BaSrMg (F-43m) was studied in r²SCAN, where its N(E) within ~0.2 eV of E_F equals 1.657 states/eV per atom, its mean Fermi velocity ⟨v_F⟩ equals 2.488 10⁵ m/s, its free-carrier plasma energy averaged over all directions equals 2.323 eV and its (ρλ)_avg over directions equals 24.71 10⁻¹⁶ Ω m².